DFT results

Q: What does LAK on r²SCAN geometries give for an O atom (bonded to 4 Zn; 3.93 Å from the defect) at an O vacancy (charge 0; the missing O was bonded to 4 Zn; nearest metals Zn at 1.7 Å, Zn at 1.8 Å, Zn at 2.0 Å, Zn at 3.1 Å and Zn at 3.3 Å) in a-Ga-Zn-O (cation ratio Ga:Zn = 1:2) (remark: such values missed their lab check; a learned potential made the glass)?
A: The ¹⁷O quadrupole coupling C_Q (eQV_zz/h) is 5.35 MHz.

Q: What does DFT-HSE06 give for Al_Si–F_C in 4H-silicon carbide (global-minimum configuration found for each charge state) (remark: not checked against measurements)?
A: The charge-state +2 relaxation volume, Fermi level pinned to the valence band edge is 6.5 Å3, the relaxation volume at charge +2, Fermi level at the bottom of the conduction band is 7.3 Å3, the change in formation energy per unit tensile biaxial strain in the (001) plane for charge state +2 with the Fermi level at the valence band maximum is -216 meV/%, the minimum ∂E_form/∂ε over orientations, uniaxial tension along [100] with lateral relaxation, charge state +2, Fermi level at Ev is -110 meV/% and the maximum strain derivative of the defect formation energy over orientations, uniaxial tension along [100], charge state +2, Fermi level at the VBM is -63 meV/%.

Task: estimate the DFT-HSE06 result for P_Si–Oᵢ in beta-silicon nitride (total magnetization (μB): 0 for q = +1, 1 for q = 0, metastable minimum for q = 0) (remark: the pair isn't bound at some charges; the carrier changes its orbital on the way; from an extrapolated curve; such barriers missed their lab check, and real ones can be far lower).
Answer: classical e⁻ capture barrier (CCD curve crossing, q_initial = +1) 0.01 eV

Q: What does r²SCAN on HSE06 geometries give for Hf_In–Zn_In in bixbyite indium oxide (space group Ia-3, No. 206) (charge +1, spin 1/2, on the In site with 6 O at a mean 2.19 Å and the In site with 6 O at a mean 2.19 Å, about C1 symmetry, nucleus: Hf with 6 O at 2.04 to 2.20 Å, part of the defect, 5.07 Å from the atom with the most spin) (remark: a lower, rearranged state exists; the isotropic part lacks core polarization)?
A: The isotropic hyperfine coupling constant of ¹⁷⁷Hf is -0.88 MHz and the ¹⁷⁷Hf anisotropic hyperfine parameter b (A∥ = a + 2b) is 0.04 MHz.